Li5Mg3Pd5Ge5 (R3m, rhombohedral), compare: mixture; LDA against the same mixture; LDA energy relative to the mixture of competing phases: 33 meV per atom
RhIr3B (P3m1, trigonal), compare: mixture; LDA against the same mixture; LDA energy relative to the mixture of competing phases: 64 meV per atom
TaVH3 (Cmme, orthorhombic), compare: mixture; LDA against the same mixture; LDA energy relative to the mixture of competing phases: 75 meV per atom
YbMg(CO3)2 (R-3, rhombohedral), compare: mixture; LDA against the same mixture; LDA energy relative to the mixture of competing phases: -17 meV per atom
ordered K0.5Na0.5Cl (Imma, orthorhombic), compare: mixture; LDA against the same mixture; LDA energy relative to the mixture of competing phases: 35 meV per atom
ordered Rb1.5Na0.5Pb2O3 (R3, rhombohedral), compare: mixture; LDA against the same mixture; LDA energy relative to the mixture of competing phases: 25 meV per atom
Hf3Ni3Sb4 (I-43d, cubic), compare: mixture; LDA against the same mixture; LDA energy relative to the mixture of competing phases: -2 meV per atom
RuCu4Al7 (R-3m, rhombohedral), compare: mixture; LDA against the same mixture; LDA energy relative to the mixture of competing phases: 44 meV per atom
SrNiSb (P-6m2, hexagonal), compare: mixture; LDA against the same mixture; LDA energy relative to the mixture of competing phases: 27 meV per atom
CaSn3 (Pm-3m, cubic), compare: mixture; LDA against the same mixture; LDA energy relative to the mixture of competing phases: -75 meV per atom
BaCu (P63/mmc), compare: mixture; LDA against the same mixture; LDA energy relative to the mixture of competing phases: -29 meV per atom
Na2CaSiO4 (P213), compare: mixture; LDA against the same mixture; LDA energy relative to the mixture of competing phases: 67 meV per atom
CdCN2 (R-3m), compare: mixture; LDA against the same mixture; LDA energy relative to the mixture of competing phases: -17 meV per atom
C49 TiGe2, compare: mixture; LDA against the same mixture; LDA energy relative to the mixture of competing phases: -45 meV per atom
LiBePdBr5 (Pm), compare: mixture; LDA against the same mixture; LDA energy relative to the mixture of competing phases: 43 meV per atom
Ho2CrO6 (C2/c, monoclinic), compare: mixture; LDA against the same mixture; LDA energy relative to the mixture of competing phases: -28 meV per atom
Ti2AlB2 (P-6m2, hexagonal), compare: mixture; LDA against the same mixture; LDA energy relative to the mixture of competing phases: 22 meV per atom
IrSb (P63/mmc), compare: mixture; LDA against the same mixture; LDA energy relative to the mixture of competing phases: 112 meV per atom
Lu6(BO3)4(CO3)2(C2O4) (P21/c, monoclinic), compare: mixture; LDA against the same mixture; LDA energy relative to the mixture of competing phases: 82 meV per atom
Y3PdC (Cmcm, orthorhombic), compare: mixture; LDA against the same mixture; LDA energy relative to the mixture of competing phases: 55 meV per atom
UB6 (Pm-3m, cubic), compare: mixture; LDA against the same mixture; LDA energy relative to the mixture of competing phases: 150 meV per atom
LiRuIn2 (Fm-3m, cubic), compare: mixture; LDA against the same mixture; LDA energy relative to the mixture of competing phases: 34 meV per atom